First-principles data

formula & symmetry & system & functional & remark & surface formation energy [J/m^2] \\
\hline
AlTiTe₃Cl (001) & #10 & - & r2SCAN+D4 & - & 0.08 \\
Cu₃Ta₄O₁₂ (11-1) & #12 & - & r2SCAN & perhaps lowered by a distortion & 0.67 \\
LiSn₂Te₃ (01-11) & #164 & - & r2SCAN+rVV10 & - & 0.42 \\
Ba₄P₂S (321) & #122 & - & r2SCAN & - & 0.59 \\
alpha-quartz-type BPO₄ (10-10) & - & - & r2SCAN & - & 1.07 \\
AlB2-type MgB₂ (0001) & - & - & PBEsol & - & 2.12 \\
Al₂GeSe (211) & #122 & - & r2SCAN+rVV10 & - & 0.92 \\
Cu3Au-type Pt₃Sn (110) & - & - & r2SCAN & - & 1.61 \\
NaNbS₆ (11-1) & #9 & - & r2SCAN+rVV10 & perhaps lowered by a distortion & 0.27 \\
ordered Bi₂Te₂.₅S₀.₅ (40-1) & #8 & - & r2SCAN+rVV10 & - & 0.33 \\
Zn8FeGa3O9N3 & P1 & (1-10) surface & r2SCAN & - & 1.19 \\
Ge5NbOF15 & P1 & (11-1) surface & r2SCAN+rVV10 & perhaps lowered by a distortion & 0.35 \\
CuTcO₄ (201) & #33 & - & r2SCAN+U+rVV10 & - & 0.32 \\
Pd₂Cu₈AgAu₁₃ (103) & #99 & - & r2SCAN & - & 1.14 \\
NaCu₄Cd₇ (100) & #127 & - & PBEsol & - & 0.83 \\
ordered Sr₀.₇₅Ca₂.₂₅N₂ (40-41) & #148 & - & r2SCAN+U & - & 0.71 \\